Formula	Space group	Case	Theory	Result
SiTeS	P-1, triclinic	temperature: 600, bands: hse06, carriers: electrons, doping: 19	AMSET without the carriers' screening of phonons (r2SCAN's bands fitted to HSE06's, with spin-orbit coupling)	Seebeck coefficient with 10¹⁹ electrons per cm³ at 600 K by AMSET -465 μV/K; peak power factor with electrons at 600 K by AMSET 11.4 μW/(cm K²); peak power factor with electrons at 600 K by AMSET along the best axis 20.2 μW/(cm K²); ratio of the best axis's peak power factor with electrons at 600 K by AMSET to the worst axis's at that doping 29.4; peak figure of merit with electrons at 600 K for an assumed lattice 0.54
AgCdAlTe3	I-42d	temperature: 600, bands: hse06, carriers: electrons, doping: 19	AMSET without the carriers' screening of phonons (r2SCAN's bands fitted to HSE06's, with spin-orbit coupling)	Seebeck coefficient with 10¹⁹ electrons per cm³ at 600 K by AMSET -150 μV/K
InMg2AgS4	Pmn21, orthorhombic	temperature: 600, bands: hse06, carriers: electrons, doping: 19	AMSET without the carriers' screening of phonons (r2SCAN's bands fitted to HSE06's, with spin-orbit coupling)	Seebeck coefficient with 10¹⁹ electrons per cm³ at 600 K by AMSET -212 μV/K; peak power factor with electrons at 600 K by AMSET 3.2 μW/(cm K²); peak power factor with electrons at 600 K by AMSET along the best axis 3.3 μW/(cm K²); ratio of the best axis's peak power factor with electrons at 600 K by AMSET to the worst axis's at that doping 1.1; peak figure of merit with electrons at 600 K for an assumed lattice 0.16
Ba2SnTe3	C2/m	temperature: 600, bands: hse06, carriers: electrons, doping: 19	AMSET without the carriers' screening of phonons (r2SCAN's bands fitted to HSE06's, with spin-orbit coupling)	Seebeck coefficient with 10¹⁹ electrons per cm³ at 600 K by AMSET -382 μV/K; peak power factor with electrons at 600 K by AMSET 7.9 μW/(cm K²); peak power factor with electrons at 600 K by AMSET along the best axis 9.7 μW/(cm K²); ratio of the best axis's peak power factor with electrons at 600 K by AMSET to the worst axis's at that doping 1.5; peak figure of merit with electrons at 600 K for an assumed lattice 0.37
In2Sr3P4	Pnnm, orthorhombic	temperature: 600, bands: hse06, carriers: electrons, doping: 19	AMSET without the carriers' screening of phonons (r2SCAN's bands fitted to HSE06's, with spin-orbit coupling)	Seebeck coefficient with 10¹⁹ electrons per cm³ at 600 K by AMSET -231 μV/K; peak power factor with electrons at 600 K by AMSET 9.3 μW/(cm K²); peak power factor with electrons at 600 K by AMSET along the best axis 27.9 μW/(cm K²); ratio of the best axis's peak power factor with electrons at 600 K by AMSET to the worst axis's at that doping 71.0; peak figure of merit with electrons at 600 K for an assumed lattice 0.29
α-arsenic telluride	C2/m, monoclinic	-	AMSET without the carriers' screening of phonons (r2SCAN's bands fitted to HSE06's, with spin-orbit coupling)	Seebeck coefficient with 10¹⁹ electrons per cm³ at 600 K by AMSET -306 μV/K; rate at which polar phonons scatter electrons in the pure crystal at 600 K 64.4 per ps; share of polar phonons in the pure crystal's scattering of electrons at 600 K 81 %; conductivity with 10¹⁹ electrons per cm³ at 600 K by AMSET 169 S/cm
Al2SbP	I-42d	-	AMSET without the carriers' screening of phonons (r2SCAN's bands fitted to HSE06's, with spin-orbit coupling)	Seebeck coefficient with 10¹⁹ electrons per cm³ at 600 K by AMSET -353 μV/K; rate at which polar phonons scatter electrons in the pure crystal at 600 K 30.9 per ps; ratio of the best axis's peak power factor with electrons at 600 K by AMSET to the worst axis's at that doping 1.6
GaInAg2Te4	I-4, tetragonal	-	AMSET without the carriers' screening of phonons (r2SCAN's bands fitted to HSE06's, with spin-orbit coupling)	Seebeck coefficient with 10¹⁹ electrons per cm³ at 600 K by AMSET -121 μV/K; rate at which polar phonons scatter electrons in the pure crystal at 600 K 31.6 per ps; share of polar phonons in the pure crystal's scattering of electrons at 600 K 93 %
potassium tritelluride	Pnma, orthorhombic	temperature: 600, bands: hse06, carriers: electrons, doping: 19	AMSET without the carriers' screening of phonons (r2SCAN's bands fitted to HSE06's, with spin-orbit coupling)	Seebeck coefficient with 10¹⁹ electrons per cm³ at 600 K by AMSET -403 μV/K; peak power factor with electrons at 600 K by AMSET 11.7 μW/(cm K²); peak power factor with electrons at 600 K by AMSET along the best axis 28.1 μW/(cm K²); ratio of the best axis's peak power factor with electrons at 600 K by AMSET to the worst axis's at that doping 403.9; peak figure of merit with electrons at 600 K for an assumed lattice 0.54
BiSbTe3	P2/m	-	AMSET without the carriers' screening of phonons (r2SCAN's bands fitted to HSE06's, with spin-orbit coupling)	Seebeck coefficient with 10¹⁹ electrons per cm³ at 600 K by AMSET -118 μV/K; rate at which polar phonons scatter electrons in the pure crystal at 600 K 54.9 per ps; share of polar phonons in the pure crystal's scattering of electrons at 600 K 87 %; conductivity with 10¹⁹ electrons per cm³ at 600 K by AMSET 367 S/cm
chalcopyrite copper aluminum ditelluride	-	-	AMSET without the carriers' screening of phonons (r2SCAN's bands fitted to HSE06's, with spin-orbit coupling)	Seebeck coefficient with 10¹⁹ electrons per cm³ at 600 K by AMSET -342 μV/K; rate at which polar phonons scatter electrons in the pure crystal at 600 K 32.1 per ps; share of polar phonons in the pure crystal's scattering of electrons at 600 K 86 %
stannite Cu2CdSiTe4	I-42m	-	AMSET without the carriers' screening of phonons (r2SCAN's bands fitted to HSE06's, with spin-orbit coupling)	Seebeck coefficient with 10¹⁹ electrons per cm³ at 600 K by AMSET -282 μV/K; rate at which polar phonons scatter electrons in the pure crystal at 600 K 32.3 per ps